Q: What does r2SCAN on r2SCAN+rVV10 geometries give for a Cl atom (bonded to Al; accepting an H bond from O; one of 2 alike) of intact adsorbed AlCl3 on amorphous HfO2 with 6.7 OH per nm² (coverage 0.84 per nm²) (remark: one small patch, and a learned potential made the glass; a bond of the surface opens)?
A: The Bader effective charge of chlorine in the ground state is -0.81 e, the Bader charge of Cl with the core hole (hole charge included) is 0.02 e and the Bader electron gain ΔN of the adsorbate in response to core ionization (overestimates the transferred charge) is 0.11.

Q: What does r2SCAN on r2SCAN+rVV10 geometries give for a Cl atom (in Cl3GaHHfO2; bonded to Hf; one of 3 alike) of the adsorbed product of the step Ga-O-H* + HfCl4 → Ga-O-HfCl3* + HCl (earlier: GaMe3 binds at O-H and loses Me as CH4, then H2O replaces the grafted group's Me with OH, releasing CH4 (twice)) on α-cristobalite SiO2(101) with 4.9 single silanols per nm² (coverage 0.61 per nm²) (remark: the product may have lower forms)?
A: The Bader effective charge of chlorine in the ground state is -0.65 e, the Bader charge of Cl with the core hole (hole charge included) is 0.08 e, the Bader electron gain ΔN of the adsorbate in response to core ionization (overestimates the transferred charge) is 0.08 and the max–min spread in initial-state Cl 2p3/2 chemical shifts among like atoms is 0.32 eV.

Task: estimate the r2SCAN on r2SCAN+rVV10 geometries result for a Cl atom (bonded to Cl; accepting an H bond from N) of intact adsorbed Cl2 on a-Si3N4 with 4.3 NH2/nm² and 4.3 NH/nm² (adsorbed at an areal density of 0.86/nm²) (remark: one small patch, and a learned potential made the glass; the surface is metastable, as it has a lower form).
Answer: Bader effective charge of chlorine in the ground state -0.39 e

Q: What does r2SCAN on r2SCAN+rVV10 geometries give for a Cl atom (in BCl2; bonded to B, and to Zn of the surface) of reacted BCl3 (split into BCl2 (on O and Zn) and Cl (on Ga)) on bare a-InGaZnO4 (adsorbed at an areal density of 0.86/nm²) (remark: one small patch, and a learned potential made the glass; other products may be lower)?
A: The Bader effective charge of chlorine in the ground state is -0.69 e, the Bader charge of Cl with the core hole (hole charge included) is 0.01 e and the Bader electron gain ΔN of the adsorbate in response to core ionization (overestimates the transferred charge) is 0.20.